DFT results

compound & symmetry & case & method & remark & result \\
\hline
monoclinic Ag₆Al & C2/m, monoclinic & - & HISS & - & DOS within ~0.2 eV of E_F 0.227 states/eV per atom \\
rhombohedral BaIr & R3̄m, rhombohedral & at 4 GPa & r²SCAN+SOC & - & DOS within ~0.2 eV of E_F 0.795 states/eV per atom; largest local magnetic moment (spin contribution) 0.014 μ_B \\
Cr3Si-type Mo₃Sn & - & - & r²SCAN+D3(BJ) & - & DOS within ~0.2 eV of E_F 0.558 states/eV per atom \\
alpha-VIr & - & - & PBEsol & - & DOS within ~0.2 eV of E_F 0.669 states/eV per atom; average v_F 2.810 10⁵ m/s; intraband plasma frequency ω_p (isotropic average) 3.682 eV; directionally averaged resistivity–mean free path product 13.36 10⁻¹⁶ Ω m² \\
L12 Ag₃In & - & - & LDA (VWN) & - & DOS within ~0.2 eV of E_F 0.308 states/eV per atom; average v_F 11.94 10⁵ m/s \\
rhombohedral TiPdS₂ & R3̄m, rhombohedral & - & HSE06 & - & DOS within ~0.2 eV of E_F 0.275 states/eV per atom; average v_F 3.224 10⁵ m/s \\
tetragonal TiPd₂ & I4/mmm, tetragonal & -2% uniaxial strain along [001] & HSE06 & - & DOS within ~0.2 eV of E_F 0.472 states/eV per atom; average v_F 3.888 10⁵ m/s; energy relative to the unstrained structure 2.570 meV per atom; uniaxial stress (tension positive) -2.705 GPa \\
trigonal RuRh₂Ag & P3m1, trigonal & on the lattice of RuCo2Ag & LDA & - & DOS within ~0.2 eV of E_F 1.221 states/eV per atom; average v_F 3.318 10⁵ m/s \\
hexagonal RhAl₃ & P6₃/mmc, hexagonal & - & MS-B86bl & - & DOS within ~0.2 eV of E_F 0.208 states/eV per atom \\
tetragonal W₂IrCu & I4/mmm, tetragonal & - & r2SCAN & - & DOS within ~0.2 eV of E_F 1.021 states/eV per atom; average v_F 3.300 10⁵ m/s \\
tetragonal ScNb₂Ru₃ & P4/mmm, tetragonal & on the lattice of YNb2Ru3 & r2SCAN & - & DOS within ~0.2 eV of E_F 0.828 states/eV per atom; intraband plasma frequency ω_p (isotropic average) 4.134 eV; in-plane Drude plasma frequency 3.981 eV; free-carrier plasma energy in the c direction 4.425 eV; directionally averaged resistivity–mean free path product 11.19 10⁻¹⁶ Ω m²; bulk resistivity × MFP, basal plane 13.09 10⁻¹⁶ Ω m² \\
orthorhombic CuVO₃ & Cmcm, orthorhombic & - & r2SCAN & - & DOS within ~0.2 eV of E_F 0.222 states/eV per atom \\
MgHfNi2 & Fm-3m & - & optB88-vdW & - & DOS within ~0.2 eV of E_F 0.661 states/eV per atom; average v_F 5.194 10⁵ m/s \\
In3AlSe6 & R3 & +1.5% biaxial strain in the (0001) plane & LDA & - & DOS within ~0.2 eV of E_F 0.138 states/eV per atom \\
tetragonal TiAl₂Si & I4̄m2, tetragonal & on the lattice of ZrAl2Si & HSE06 & - & DOS within ~0.2 eV of E_F 0.177 states/eV per atom; average v_F 3.267 10⁵ m/s \\
orthorhombic Y₂IrSi & Amm2, orthorhombic & +2% uniaxial strain along [001] & r²SCAN+SOC & - & DOS within ~0.2 eV of E_F 0.601 states/eV per atom; average v_F 3.139 10⁵ m/s; energy relative to the unstrained structure 2.025 meV per atom; uniaxial stress (tension positive) 1.434 GPa \\
CaAgZnSi2 & I-4m2 & - & r2SCAN & - & DOS within ~0.2 eV of E_F 0.185 states/eV per atom \\
La2AsTe & R3m & - & HSE06 & - & DOS within ~0.2 eV of E_F 0.557 states/eV per atom; average v_F 3.729 10⁵ m/s \\
orthorhombic SrCaAg₂Ni₂Si₄ & C222, orthorhombic & - & PBEsol & - & DOS within ~0.2 eV of E_F 0.527 states/eV per atom; Hill-averaged shear modulus G_H 47.59 GPa; Hill Young's modulus E_H 123.3 GPa; ν_VRH 0.296; isotropic aggregate V_P 5.452 km/s; v_t (polycrystal) 2.935 km/s \\
orthorhombic W₂N (ditungsten nitride) & Pnnm, orthorhombic & on the lattice of Nb2N & optB88-vdW & - & DOS within ~0.2 eV of E_F 0.574 states/eV per atom \\
φ-AgIn2 & I4/mcm & at 1 GPa & HISS & - & DOS within ~0.2 eV of E_F 0.299 states/eV per atom \\
L12 CrPd₃ & - & - & PBEsol & not the ground state & DOS within ~0.2 eV of E_F 1.314 states/eV per atom; average v_F 2.595 10⁵ m/s; spin polarization near the Fermi level 58.09 %; largest local magnetic moment (spin contribution) 2.694 μ_B \\
tetragonal Hf₂Mo & P4/mmm, tetragonal & on the lattice of Ta2Mo & HSE06 & - & DOS within ~0.2 eV of E_F 1.088 states/eV per atom \\
tetragonal TaZnAl₂ & I4/mmm, tetragonal & - & rSCAN & - & DOS within ~0.2 eV of E_F 0.374 states/eV per atom; average v_F 5.187 10⁵ m/s \\